DFT results

| compound | symmetry | case | method | result |
|---|---|---|---|---|
| SnClI | Pnma | +0.5% uniaxial strain along [010] | rev-vdW-DF2 | V/N 31.1 Å³ per atom |
| Tl2SrP2 | P6_3/mmc | - | r²SCAN | power reflection coefficient at 589 nm 42.35 %; extinction coefficient at 589 nm 1.645; real part of the complex refractive index at 193 nm 0.988; extinction coefficient at 193 nm 2.220 |